Calculated properties

With r²SCAN+U, we obtain for spinel ZnFe₂O₄ a mean atoms-in-molecules (AIM) charge on Zn of 1.35 e, a mean atoms-in-molecules (AIM) charge on Fe of 1.92 e and a mean atoms-in-molecules (AIM) charge on O of -1.30 e.
Calculations on PuSb4O12 in Im-3 with r2SCAN meta-GGA yield an average electron effective mass of 3.50 m0.
With r2SCAN meta-GGA, we obtain for orthorhombic TiCrB₃ in Cmcm, #63 a ħω_p of 2.44 eV, an RMS Fermi velocity of 2.05 ×10⁵ m/s, a ρλ of 18.9 ×10⁻¹⁶ Ω m², a lowest Drude plasma frequency of 2.40 eV, a maximum Drude plasma frequency of 2.46 eV and a resistivity–mean free path product along the best axis of 18.4 ×10⁻¹⁶ Ω m².
With r2SCAN meta-GGA, we obtain for monoclinic K₃Sr₂IrO₆ in C2/m, #12 a total magnetic moment per atom of 0.00 μB per atom.
Calculations on orthorhombic HgZnS₂ in Pmn2₁, #31 with r2SCAN meta-GGA yield an energy spacing of the two uppermost valence bands of 0.03 eV.
Calculations on cubic TaWCr₂ in Fm-3m, #225 with r2SCAN meta-GGA yield a mean atoms-in-molecules (AIM) charge on Ta of 0.58 e, a mean atoms-in-molecules (AIM) charge on W of -0.58 e and a mean atoms-in-molecules (AIM) charge on Cr of 0.00 e.
With r²SCAN + spin-orbit coupling, we obtain for monoclinic Tl₂TeSe₄ in C2/m, #12 a valence-band spin splitting Δv of 0.00 meV, a VB spin-splitting coefficient α of 0.00 eV Å, a conduction band spin-splitting energy of 0.00 meV and a spin-splitting parameter α of the conduction band of 0.00 eV Å.
Calculations on monoclinic K₂(SH)I in P2₁/m, #11 with r²SCAN+rVV10 shifted to the HSE06 gap yield a n∞ of 1.71, a high-frequency relative permittivity of 2.94, a refractive index at a wavelength of 589 nm of 1.75, a zero-frequency electronic birefringence Δn(0) of 0.005, a birefringence value (Δn) at λ = 589 nm of 0.007 and an Abbe number Vd of 28.
With r2SCAN meta-GGA, we obtain for hexagonal MoO₃ in P6/mmm, #191 a mean atoms-in-molecules (AIM) charge on Mo of 2.95 e and a mean atoms-in-molecules (AIM) charge on O of -0.98 e.
With r2SCAN meta-GGA, we obtain for SrMg4Ga2 in Cmmm a 4d-projected local density of states at the Fermi level per eV per strontium atom of 0.45, a 4s-projected local density of states at the Fermi level per eV per gallium atom of 0.060 and a 4p-projected local density of states at the Fermi level per eV per gallium atom of 0.58.
Calculations on monoclinic InCr(BF₄)₂ in C2/m, #12 with r²SCAN+U yield a number of electrons in occupied 2p states per B atom of 0.8, a centre of gravity of the occupied B 2p states with respect to the Fermi energy of -9.62 eV, a number of electrons in occupied 2p states per F atom of 5.5 and a centre of gravity of the occupied F 2p states with respect to the Fermi energy of -7.35 eV.
With r2SCAN meta-GGA, we obtain for tetragonal ScNi₁₂Sn₃ in P4/mmm, #123 a Vzz(Sc) of 0.84 ×10²¹ V/m², an EFG asymmetry (Sc) of 0.00, a Sc quadrupolar coupling constant CQ (absolute value) of 4.48 MHz and a highest Sc NQR frequency of 0.961 MHz.